First-principles data

[r2SCAN meta-GGA] ruthenium (10-11) grain boundary containing interstitial carbon (site 1) and interstitial oxygen (site 3): segregation energy normalized by the number of defects = -0.87 eV, GB energy = -1.54 J m⁻², grain-boundary free volume = 1.25 Å, grain boundary specific resistivity = 1.209 fΩ m²
[r2SCAN (CP2K, on a learned potential's structure, mesh ang: 40, transmission mesh ang: 220)] Rh Σ9(221) grain boundary with B, N and S at interstitial sites 1, 2 and 3 respectively: grain boundary specific resistivity = 0.792 fΩ m²